Calculated properties

At the r²SCAN level, a substitutional cobalt impurity at the zinc site in cubic ZnS (6.25% Co doping) shows a total spin magnetic moment of the cell of 3 μ_B and a highest spin moment of any atom of 2.417 μ_B. At the PBEsol level, a substitutional copper impurity at the magnesium site in CaMgTi2O6 (space group R3) (1 in every 4 substituted) shows a total spin magnetic moment of the cell of 1 μ_B and a highest spin moment of any atom of 0.602 μ_B. According to optPBE-vdW, a neutral F interstitial in ScInCrF6 (space group C2) (27-atom cell) has a total spin magnetic moment of the cell of 11 μ_B and a highest spin moment of any atom of 3.660 μ_B. At the HISS level, a substitutional chlorine impurity at the bromine site (5-fold site) in K2NiBr5 (space group P4/mmm) (1 in every 20 substituted) (remark: doubtful: the cells may differ in a second way, such as a distortion that only some of them made, so their differences needn't come from the stated change) shows a total spin magnetic moment of the cell of 4 μ_B and a highest spin moment of any atom of 1.582 μ_B. According to r²SCAN+rVV10, Zn substituting for W in CaWO4 (space group C2/c) (1 in 4) has a total spin magnetic moment of the cell of 4 μ_B and a highest spin moment of any atom of 0.792 μ_B. At the PBEsol level, a substitutional sulfur impurity at the chlorine site in K4H3Cl (space group Cmmm) (1 in every 8 substituted) shows a total spin magnetic moment of the cell of 1 μ_B and a highest spin moment of any atom of 0.426 μ_B. According to r²SCAN+D3(BJ), a substitutional arsenic impurity at the selenium site (next to 1 Mo and 2 Re) in a sheet of TaMoReSe6 (1 in every 18 substituted) has a total spin magnetic moment of the cell of 1 μ_B and a highest spin moment of any atom of 0.294 μ_B. According to PBEsol, a neutral Ti vacancy in TiGaF6 (space group R-3) (32-atom cell) has a total spin magnetic moment of the cell of 0.000 μ_B and a highest spin moment of any atom of 0.000 μ_B. According to r²SCAN, a substitutional silicon impurity at the nitrogen site (site 2 of 6) in In2GaAl3N6 (space group Pm) (16.7% Si doping) (remark: doubtful) has a total spin magnetic moment of the cell of 0.250 μ_B and a highest spin moment of any atom of 0.101 μ_B. According to PBEsol, Fe substituting for Ni in CaNi4Sn2 (space group I4/mcm) (1 in 16) (remark: doubtful) has a total spin magnetic moment of the cell of 2.63 μ_B. At the PBEsol level, a substitutional niobium impurity at the ruthenium site in Sr3CoRuO6 (space group R-3c) (1 in every 4 substituted) shows a total spin magnetic moment of the cell of 17 μ_B and a highest spin moment of any atom of 2.552 μ_B. According to r²SCAN, a substitutional cadmium impurity at the indium site in ordered In0.25Al0.75N (space group Cmmm) (1 in every 4 substituted) (remark: doubtful) has a total spin magnetic moment of the cell of 0.432 μ_B and a highest spin moment of any atom of 0.052 μ_B. At the LDA level, a substitutional silver impurity at the magnesium site in Mg2InSbN4 (space group Pmn21) (1 in every 16 substituted) shows a total spin magnetic moment of the cell of 1 μ_B and a highest spin moment of any atom of 0.251 μ_B. According to BEEF-vdW, a neutral cadmium-on-antimony antisite defect in RaCdSbF (space group P4/nmm) (32 atoms per supercell) (remark: doubtful: the moment doesn't fit the electron count, so bands are partly filled on this k-mesh) has a total spin magnetic moment of the cell of 0.788 μ_B and a highest spin moment of any atom of 0.081 μ_B. According to PBEsol, a neutral Ru-on-Al antisite (site 2 of 2) in Ba2RuAlO6 (space group R-3m) (40-atom cell) (remark: not the ground state) has a total spin magnetic moment of the cell of 6.92 μ_B and a highest spin moment of any atom of 1.396 μ_B. According to r²SCAN, a neutral copper vacancy in CuCrO2 (space group Cmcm) (32 atoms per supercell) (remark: doubtful: the moment doesn't fit the electron count, so bands are partly filled on this k-mesh) has a total spin magnetic moment of the cell of 0.751 μ_B and a highest spin moment of any atom of 2.555 μ_B.